DFT results

| crystal | space group | system | functional | remark | result |
|---|---|---|---|---|---|
| amorphous Al2O3 with a surface OH density of 7.2 nm⁻² | - | Mo atom (bonded to 4 N) of intact adsorbed Mo(NtBu)2(NMe2)2, 0.45 nm⁻² coverage | HSE06 ΔSCF on r2SCAN+rVV10 geometries | not checked against measurements; one small patch, and a learned potential made the glass; the surface is metastable, as it has a lower form; at best metastable, as a reacted form is lower; a bond of the surface opens; less sure for a transition metal in a compound | core-level Mo 3d5/2 binding-energy shift (relative to Mo bonded to 4 N in gaseous Mo(NtBu)2(NMe2)2) 0.70 eV |
| protolysis reaction YCl3(g) + (CH3)3CNH2(g) → Y((CH3)3CNH)Cl2(g) + HCl(g) | - | - | ωB97M-V//ωB97X-D3(BJ) | this method missed its lab check on transition metals' reaction enthalpies | enthalpy change of the reaction at 298 K 109.3 kJ/mol; reaction Gibbs free energy (T = 100 °C, p = 1 bar) 114.7 kJ/mol; reaction Gibbs free energy (T = 200 °C, p = 1 bar) 116.4 kJ/mol; reaction Gibbs free energy (T = 300 °C, p = 1 bar) 118.1 kJ/mol; reaction Gibbs free energy (T = 400 °C, p = 1 bar) 119.7 kJ/mol |
| monoclinic GaInO4Zn | P2/m, #10 | Zn-on-Ga antisite adjacent to the Ga vacancy, cation-ordered structure, total magnetic moment 3 μB for q = +1 and 2 μB for q = 0, metastable configuration at q = +1 | HSE | the same atoms are lower as another defect; the carrier changes its orbital on the way; from an extrapolated curve; such barriers missed their lab check, and real ones can be far lower | classical electron trapping barrier from configuration-coordinate potential energy curves, defect charge +1 before capture 0.52 eV; classical hole capture barrier at charge 0 from the configuration coordinate diagram 0.02 eV |
| orthorhombic CN4Si2 | Aea2, #41 | Re-on-C substitution | r²SCAN | - | shortest Re–N separation, defect charge +3 1.70 angstrom; off-center displacement of Re (charge state +3) 2.05 angstrom; shortest Re–N separation, defect charge +2 1.72 angstrom; off-center displacement of Re (charge state +2) 1.05 angstrom; shortest Re–N separation, defect charge +1 1.72 angstrom; off-center displacement of Re (charge state +1) 1.12 angstrom |